Calculated properties

WS2, two-dimensional crystal, two monolayers stacked with a 180° twist, sulfur above tungsten | SCAN | calculated band gap E_g 1.51 eV
Pt2NiPdSi4 [Pm], superlattice period 1 + 1 | MACE-MPA-0 (machine-learned potential) | G_H 68.28 GPa | VRH Young's modulus 180.5 GPa | highest phonon frequency at q = 0 for the cell used in the calculation 386.7 cm⁻¹